Calculated properties

Crystal, System, Theory, Remark, "log10(kf/s⁻¹) at 200 °C, per site at unit coverages", "log10(kf/s⁻¹) at 300 °C, per site at unit coverages", "log10(kf/s⁻¹) at 400 °C, per site at unit coverages"
the reaction Ru(C6H6)(chd)* + O* → Ru(chd)* + cyclo[CH(O)CHCHCHCHCH]* on Ru(0001) precovered with 5.0 O per nm², "1.59 nm² cell, chd: 1,3-cyclohexadiene", harmonic transition-state theory on RPBE//rev-vdW-DF2, "only an estimate, as no saddle converged; may be too fast, as any rise to the separated fragments isn't counted", -3.1, -0.4, 1.5